r²SCAN gives LaCaB5O10 [P21/c] an electron effective mass along b of 28 m_0.

r²SCAN gives Ti3MgLa2Ra2O12 [R-3m] an electron effective mass in the ab plane of 1.3 m_0 and an effective electron mass in the c direction of 1.7 m_0.

r²SCAN gives InZnNaF4 [P21/m] a conduction-band effective mass normal to the (001) plane of 0.51 m_0, an electron effective mass along [100] of 1.1 m_0 and an electron effective mass along b of 1.6 m_0.

r2SCAN+rVV10 gives C3H5N9O4 [P21/m] an electron effective mass along b of 10 m_0 and an electron effective mass along a direction 6° from the reciprocal axis c* of 40 m_0.

r²SCAN predicts that TaAlBaO5 [C2/c] has a me* at 2° from c of 0.65 m_0, an electron effective mass at 2° from the normal to the bc plane of 13 m_0 and an electron effective mass along b of 15 m_0.

r2SCAN+rVV10 predicts that SnBi2Te4 [R-3m] has an electron effective mass in the ab plane of 0.15 m_0 and an effective electron mass in the c direction of 0.65 m_0.

r2SCAN+rVV10 predicts that V2Cs4S7 [C2/m] has an electron effective mass along a direction 22° from the reciprocal axis c* of 1.2 m_0, an electron effective mass along b of 3.7 m_0 and an electron effective mass at 7° from [10−1] of 4.5 m_0.

r2SCAN+U gives MgFe2PdO6 [R3] an electron effective mass in the ab plane of 4.0 m_0 and an effective electron mass in the c direction of 2.9 m_0.

r2SCAN+rVV10 predicts that C9H10N2OS [P21] has an electron effective mass along b of 1.4 m_0 and an electron effective mass at 5° from the a axis of 11 m_0.

r²SCAN gives MgTa2P6O21 [P21/c] an electron effective mass along b of 3.5 m_0, an electron effective mass along a direction 12° from the reciprocal axis c* of 8.2 m_0 and an electron effective mass at 12° from the a axis of 32 m_0.

r²SCAN predicts that ZnBeSe2 [Cm] has a me* at 3° from c of 0.21 m_0, an electron effective mass along b of 0.22 m_0 and an electron effective mass at 3° from the normal to the bc plane of 0.24 m_0.

r2SCAN+U+rVV10 gives InMnTlI4 [P21/m] an electron effective mass at 18° from [101] of 0.50 m_0, an electron effective mass along b of 0.56 m_0 and an electron effective mass at 8° from [10−1] of 0.70 m_0.

r2SCAN+rVV10 predicts that C20H8Br2O2 [P21/c] has an electron effective mass at 6° from the a axis of 2.9 m_0, an electron effective mass along a direction 6° from the reciprocal axis c* of 3.4 m_0 and an electron effective mass along b of 3.5 m_0.

r2SCAN+rVV10 gives HfTl2I5Cl [I4mm] an electron effective mass in the ab plane of 0.72 m_0 and an effective electron mass in the c direction of 4.6 m_0.

r2SCAN+rVV10 predicts that MnSbSe2Cl [C2/m] has an electron effective mass along b of 0.18 m_0, a me* at 21° from c of 0.77 m_0 and an electron effective mass at 14° from [101] of 1.0 m_0.

r2SCAN+rVV10 predicts that Ba2IClF2 [P4mm] has an electron effective mass in the ab plane of 0.41 m_0 and an effective electron mass in the c direction of 1.1 m_0.

r2SCAN+rVV10 predicts that PtO2 [R-3m] has an electron effective mass in the ab plane of 1.1 m_0 and an effective electron mass in the c direction of 1.8 m_0.

r2SCAN+rVV10 gives Se [P212121] an electron effective mass along [100] of 0.77 m_0, an electron effective mass along b of 1.9 m_0 and an effective electron mass in the c direction of 2.4 m_0.

r2SCAN+U gives NiAl2GeO6 [R3] an electron effective mass in the ab plane of 12 m_0 and an effective electron mass in the c direction of 19 m_0.

r2SCAN+rVV10 predicts that Ag4BiF7 [C2/m] has an electron effective mass along b of 0.51 m_0, an electron effective mass at 13° from the a axis of 1.6 m_0 and an electron effective mass along a direction 13° from the reciprocal axis c* of 2.5 m_0.

r2SCAN+rVV10 predicts that Cs2HgBrCl3 [Immm] has an electron effective mass along b of 0.44 m_0, an electron effective mass along [100] of 0.50 m_0 and an effective electron mass in the c direction of 1.5 m_0.

r²SCAN predicts that TiLaF7 [P21/c] has an electron effective mass along b of 14 m_0 and a me* at 2° from c of 41 m_0.

r²SCAN gives AgH2As3O9 [P-1] an electron effective mass at 15° from [10−1] of 0.38 m_0, an electron effective mass me* (8° off the b-axis) of 0.46 m_0 and an electron effective mass along a direction 21° from the reciprocal axis c* of 0.49 m_0.

r2SCAN+rVV10 gives RbCsSe5 [Cm] an electron effective mass at 8° from the normal to the bc plane of 0.28 m_0, a me* at 8° from c of 0.93 m_0 and an electron effective mass along b of 3.6 m_0.